Computed values

r²SCAN+rVV10 run on adsorbed Ru monomer on compressively strained Pt(111) (1.5%, biaxial) (remark: this method missed its lab check on metal adatoms; the program warned about an electronic state) finished: adatom adsorption energy E_ads (gas-phase atom as zero, negative if bound) = -4.656 eV
r²SCAN-D4//ωB97X-D3(BJ) run on the gas-phase ion-pair formation e⁻ + BMe3(PMe3) → BMe2(PMe3)⁺ + CH3⁻ + e⁻ (remark: not checked against measurements) finished: Eth (thermochemical, 0 K) = 8.27 eV
HSE06 (partly with r²SCAN force constants) + T-matrix and Boltzmann transport run on monoclinic Ga2O3, substitutional Rh on the Ga site, octahedral Ga position, charge q = 0, defect density 1e20 cm⁻³ (remark: the same calculation in r2SCAN missed its lab check; the longest shear waves are probably too slow) finished: mean inverse phonon lifetime at 1 THz from the defect mass difference alone = 0.019 ns⁻¹
DFT-r2SCAN run on amorphous indium gallium oxide with an atomic In:Ga ratio of 2:1, O atom (bonded to 3 In and 1 Ga; 3.71 Å from the defect) at an O vacancy holding one H (charge -1; as H on metal; the missing O was bonded to 2 In and 1 Ga; nearest metals In at 1.6 Å, Ga at 1.8 Å, In at 2.2 Å, In at 3.5 Å and In at 3.5 Å) (remark: such values missed their lab check; a learned potential made the glass; it may ionize in a larger cell; metals trap two of the electrons, and in HSE06 such forms are almost never as stable as charge +1) finished: C_Q (e²qQ/h) of ¹⁷O = 1.90 MHz, electric field gradient asymmetry parameter = 0.07
HSE06 on r²SCAN geometries run on MgZnO2 (Pmc21) with 12.5% of the Mg sites occupied by In (2.6×10²¹ cm⁻³), ordered alloy, periodic dopants in charge state q = 0, undoped lattice parameters from r2SCAN, w/o SOC (remark: this method missed its lab check) finished: calculated change in the gap between the host-like VBM and CBM on doping = -0.677 eV
B3LYP-D4/C-PCM run on NH4⁺-assisted Ta–O cleavage by aqueous HF2⁻ in the TaO(OH)2-OTaO(OH)2 model of Ta2O5, pathway with the new ligand coordinating to the metal first, 3 additional explicit waters, preformed etchant complex at 1 mol/L (remark: this method missed its lab check; rough, as its top isn't a saddle; the metal has fewer neighbors than in many solids, so may react far more easily than its film; the metal may hold too few waters; ωB97M-V's barriers on metals are below measured ones; forms with a further bridge, which can be much lower, were left out) finished: G(top) − G(bottom) at 25 °C for the two points that set the ωB97M-V barrier = 51.8 kJ mol⁻¹
PBE0-D3(BJ)//ωB97X-D3(BJ) run on the gas-phase ligand exchange Ru(CH3)Cp(CO)2 + AlCl3 → RuCpCl(CO)2 + Al(CH3)Cl2 (remark: not checked against measurements) finished: enthalpy of reaction at 298 K = 40.1 kJ mol⁻¹
HSE06 ΔSCF on r²SCAN+rVV10 geometries run on bare 4H-SiC(11-20), C atom (bonded to H and 2 C, and to C of the surface) of intact adsorbed aniline, adsorbed at a surface density of 0.93 × 10¹⁴ per cm² finished: binding energy Eb of the carbon 1s level with respect to the vacuum level of the surface without adsorbates (calibrated to one measured line) = 290.80 eV, C 1s binding energy shift relative to the substrate peak = 2.91 eV
PBEsol ΔSCF on r²SCAN+rVV10 geometries run on bare AlN(10-10), surface N atom (bonded to 3 Al, and to Si of the adsorbate; 0.2 Å above the adsorbate-free surface's top heavy atom) beside reacted SiHCl3 (split into Cl2HSi (on Al and N) and Cl (on Al)), coverage 1.08 per nm² (remark: its lab check passed, but had no case like this; other products may be lower) finished: binding energy Eb of the nitrogen 1s level with respect to the vacuum level of the surface without adsorbates (calibrated to one measured line) = 402.65 eV, N 1s binding energy shift relative to the substrate peak = 1.30 eV
BEEF-vdW on rev-vdW-DF2 geometries run on clean aluminum (111) surface, ordered monolayer of the phosphonic acid C7H9O3P (R-PO(OH)2 → RPO3H* + ½ H2, R = benzyl), grafting density 4.84 molecules/nm², 2 per simulation cell (remark: this kind of calculation missed its lab check; such changes were mostly too negative; a thicker slab binds a little more weakly) finished: change in work function after coating (Δφ) = -1.62 eV
DFT-r2SCAN run on interstitial Si near the interface of SiO2 on Si3N4, 2.4 Å into the amorphous Si3N4 from interface 1, bonded to 2 N + 1 O + 1 Si at charge +2, bonded to 2 N + 1 Si at charge -2 (remark: one site in one model; a metastable level in HSE06; includes a wider rearrangement of the stack; the defect moves or rebonds away from this site; its depth differs with its charge; the same calculation in HSE06 missed its lab check) finished: defect level (0/-1) above EV of a-Si3N4 = 2.53 eV
HSE06 ΔSCF on r²SCAN+rVV10 geometries run on clean (-111)-oriented monoclinic HfO2 surface, C atom (bonded to 2 H, C and S) of intact adsorbed BuSH, adsorbed at a surface density of 0.76 × 10¹⁴ per cm² (remark: not checked against measurements) finished: core-level C 1s binding-energy shift (relative to C bonded to 2 H, C and S in gaseous BuSH) = -0.47 eV